{"compound": "monoclinic ZrWMoN₂", "space_group": "Cc", "method": "DFT (PBEsol)", "bulk modulus K [GPa]": 302}